Simulation summary

crystal	system	method	remark	E_TS relative to the gas-phase reactant [eV]
reaction Ir(C2H4)2(Cp)* → Ir(cyclo[CCHCHCHCH])(C2H4)2* + H* on Ir(211)	-	optB88-vdW//rev-vdW-DF2	the same calculation in rev-vdW-DF2 missed its lab check; the barrier may be far too high, as the path may not begin at the reactant's lowest pose; it probably has a faster way to split	-3.51
CH₃CH₂I* → C₂H₅* + I* on Mo(110) precovered with 2.7 CH₂CHCH₂/nm²	slab area 1.12 × 10⁻¹⁴ cm² per cell	optB88-vdW//rev-vdW-DF2	the same calculation in rev-vdW-DF2 missed its lab check on clean surfaces' barriers; any barrier to entering the layer is left out	-0.94
CH₃CH₂OH* → CH₃CH₂O* + H* on Ru(0001) precovered with 2.0 CH₂CHCHCH₂/nm²	slab area 1.02 × 10⁻¹⁴ cm² per cell	optB88-vdW//rev-vdW-DF2	the same calculation in rev-vdW-DF2 missed its lab check on clean surfaces' barriers; any barrier to entering the layer is left out	-0.16
reaction Rh(acac)(cod)* → Rh(cod)* + acac* on Rh(111) precovered with 10.2 Si per nm²	1.57 nm² cell, acac: acetylacetonate, cod: 1,5-cyclooctadiene	rev-vdW-DF2	this method missed its lab check on clean surfaces' barriers; only an estimate, as no saddle converged	-3.38